Compound	Symmetry	System	Method	Remark	Mean electron effective mass [electron masses]
Cl<sub>2</sub>FRb	P4/mmm	-	PBEsol	-	0.46
As<sub>3</sub>Cd<sub>2</sub>GePSi	P1	-	rSCAN	-	0.07
AlGa<sub>3</sub>O<sub>4</sub>	C2	-	AK13	-	0.39
Br<sub>4</sub>NbOTl	C2	atomically thin sheet, 2 layers	HSEsol	-	0.57
AlCuSeTe	Cc	-	HSE06	-	0.15
In<sub>2</sub>SeTe	Cm	atomically thin sheet, 1 layer	r²SCAN+D4	-	0.38
At<sub>3</sub>La	Cmcm	atomically thin sheet, 2 layers	HSE06+D3(BJ)	-	0.79
HfS<sub>2</sub>Se<sub>2</sub>Zr	Pm	atomically thin sheet, 2 layers	optB88-vdW	doubtful	0.45
Ga<sub>5</sub>NP<sub>4</sub>	Imm2	-	r2SCAN	-	0.13
YSeF (yttrium fluoroselenide)	P4/nmm	-	r²SCAN+D3(BJ)-ATM	-	0.40
GaIn<sub>7</sub>S<sub>3</sub>Se<sub>5</sub>	Pm	atomically thin sheet, 2 layers	rVV10	-	0.16
Ga<sub>2</sub>GeMgN<sub>4</sub>	I-42m	-	r²SCAN+SOC	-	0.21
Cl<sub>4</sub>Cu<sub>2</sub>Zn	I-42m	-	r2SCAN	-	0.35
CsSb<sub>2</sub>TlZn<sub>2</sub>	P-3m1	-	PBEsol+U	-	0.04
BiTeCl (bismuth tellurochloride)	P6<sub>3</sub>mc	atomically thin sheet, 2 layers	rev-vdW-DF2	-	0.18
LuAlF6	Fm-3m	-	mTASK	doubtful	4.92
AuBr<sub>5</sub>K<sub>2</sub>	I4mm	-	r2SCAN	doubtful	0.54
BrClHNa	Cm	-	PBEsol	-	0.40
InCdTiCl6	P312	-	HSEsol	-	2.22
C<sub>2</sub>KO<sub>2</sub>Rb	Cmcm	-	r2SCAN	-	0.64
Na5HF4	C2/m	-	r2SCAN	-	0.71
Mg<sub>3</sub>Mo<sub>4</sub>O<sub>16</sub>Zn	C2	-	PBEsol	-	1.61
LaSSeTl	R3m	-	r2SCAN	-	1.02
HfSe<sub>10</sub>Zr<sub>4</sub>	C2/m	atomically thin sheet, 2 layers	r²SCAN+D3(BJ)-ATM	doubtful	0.42
Cl<sub>6</sub>Li<sub>2</sub>RbY	R-3	-	rev-vdW-DF2	doubtful	0.52
CaCdI<sub>4</sub>	C2/m	-	r²SCAN+D3(BJ)	doubtful	0.60
CsRb3Li4Si2O8	P1	-	PBEsol	-	0.44
GeLi<sub>2</sub>PbS<sub>2</sub>Se<sub>2</sub>	P2	-	PBEsol	-	0.34
Au<sub>4</sub>In<sub>4</sub>Se<sub>7</sub>Te	Pm	-	r2SCAN	-	0.39
Al<sub>5</sub>GaIn<sub>2</sub>P<sub>6</sub>Sb<sub>2</sub>	Pm	-	r2SCAN	doubtful	0.33
AlCrF<sub>6</sub>	R-3	-	PBEsol	-	3.31
Ca<sub>2</sub>O<sub>3</sub>SSr<sub>2</sub>	Imm2	-	LMBJ	-	0.63